compound, symmetry, case, theory, remark, net magnetic moment [μB per atom]
Ru₅Co₄Ni, "P4/m, No. 83", -, PBEsol+SOC, doubtful, 0.34
CoPd₃Ni₄, "I4/mmm, No. 139", -, PBEsol+SOC, -, 0.70
(100)-oriented MoCo₃ surface, "Pmmn, No. 59", 8.0 Å film, MS0, doubtful, 0.68
(112̄0)-oriented CoNi₂Cu surface, "R3̄m, No. 166", 7.4 Å film, BEEF-vdW, -, 0.74
URhSn, "P6̄2m, No. 189", -, DFT-LDA, -, 0.69
(010)-oriented CrPt₅ surface, "Cmmm, No. 65", 11.7 Å film, HSE06 hybrid DFT, -, 0.52
FeCo3, Pm-3m, -, HISS, -, 2.24
TaCrP, "P6̄2m, No. 189", -, optB88-vdW, -, 0.06
La₃GdCd₁₂, "P6̄m2, No. 187", -, HISS, -, 0.47
CrGe2F6, P-1, "sheet, 1 layer", HSE06 hybrid DFT, -, 0.44
Sc₄Mn₄SiGe₃, "Pm, No. 6", -, r2SCAN meta-GGA, not the ground state, 1.18
FeRh₂Al₈, -, "(001)-oriented film, about 11 Å thick (on the ordered crystal's own axes), with Si for the outermost Al", HSE06 hybrid DFT, -, 0.23
(311)-oriented L12 Fe₃Ge surface, -, 5.4 Å film, r2SCAN meta-GGA, -, 2.05
(100)-oriented MnAuAg surface, "I4mm, No. 107", 8.3 Å film, HSE06 hybrid DFT, -, 1.54
MgZnV₂O₆, "Amm2, No. 38", -, GGA-PBEsol, -, 0.20
Mn₄Rh₄Co₃IrSi₄, "P4̄3m, No. 215", -, HSE06 hybrid DFT, -, 1.26